tetragonal Al4As2NP (P-42m, no. 111), +1% (001) biaxial strain
functional: PET-MAD-S 1.6 (machine-learned potential)
remark: without LO-TO splitting
top zone-centre optical mode: 498 cm⁻¹